Rb2TaOF5 in I4mm; r²SCAN shifted to the HSE06 gap; refractive index at 589 nm (across c) 1.48; refractive index at 589 nm (along c) 1.57
bismuth orthoniobate in C2; r²SCAN shifted to the HSE06 gap; refractive index at 589 nm (along b) 2.17; refractive index at 589 nm (at 26° from c) 2.18; refractive index at 589 nm (at 47° from a) 2.49
CsMnNpS3 in P2_1/m; r²SCAN+rVV10 shifted to the HSE06 gap; refractive index at 589 nm (along b) 2.50; refractive index at 589 nm (at 33° from a) 2.18; refractive index at 589 nm (at 52° from c) 3.31
C35H33NO4S in P1; r²SCAN+rVV10 shifted to the HSE06 gap; refractive index at 589 nm (at 25° from b) 1.71; refractive index at 589 nm (nearly perpendicular to the bc plane) 1.77; refractive index at 589 nm (at 21° from c) 1.86
RbZn2SbH2 in Cmcm; r²SCAN shifted to the HSE06 gap; refractive index at 589 nm (along a) 2.35; refractive index at 589 nm (along b) 2.64; refractive index at 589 nm (along c) 2.58
chalcopyrite silver indium ditelluride; r²SCAN+rVV10 shifted to the HSE06 gap; refractive index at 589 nm (across c) 3.58; refractive index at 589 nm (along c) 3.55; vs experiment: refractive index = 3.4 (chalcopyrite)
Li2PdTeO6 in Pnn2; r²SCAN shifted to the HSE06 gap; refractive index at 589 nm (along a) 2.23; refractive index at 589 nm (along b) 2.46; refractive index at 589 nm (along c) 2.43
PbGaPuO5 in C2/c; r²SCAN shifted to the HSE06 gap; refractive index at 589 nm (along b) 2.28; refractive index at 589 nm (at 4° from a) 2.31; refractive index at 589 nm (nearly perpendicular to the ab plane) 2.38
Pb3Bi2Po2S4 in R-3m; r²SCAN+rVV10 shifted to the HSE06 gap; refractive index at 589 nm (across c) 6.00; refractive index at 589 nm (along c) 5.02
K8ZnTl10 in P4/nnc; r²SCAN shifted to the HSE06 gap; refractive index at 589 nm (across c) 3.84; refractive index at 589 nm (along c) 3.55
PtTiS4 in P2/m; r²SCAN+rVV10 shifted to the HSE06 gap; refractive index at 589 nm (along b) 2.49; refractive index at 589 nm (at 42° from c) 3.58; refractive index at 589 nm (at 41° from a) 3.75
Zn4MnS5 in Cm; r²SCAN shifted to the HSE06 gap; refractive index at 589 nm (at 27° from a) 2.37; refractive index at 589 nm (at 57° from c) 2.38; refractive index at 589 nm (along b) 2.39
AuAsS4 in P-1; r²SCAN+rVV10 shifted to the HSE06 gap; refractive index at 589 nm (at 39° from b) 2.48; refractive index at 589 nm (at 28° from a) 2.59; refractive index at 589 nm (at 39° from c) 3.29
KZnMoF6 in Imma; r²SCAN+U shifted to the HSE06 gap; refractive index at 589 nm (along a) 1.51; refractive index at 589 nm (along b) 1.49; refractive index at 589 nm (along c) 1.49
NaNb3Cl8 in R-3m; r²SCAN shifted to the HSE06 gap; refractive index at 589 nm (across c) 2.25; refractive index at 589 nm (along c) 1.99
GaI in I4/mmm; r²SCAN+rVV10 shifted to the HSE06 gap; refractive index at 589 nm (across c) 3.21; refractive index at 589 nm (along c) 3.57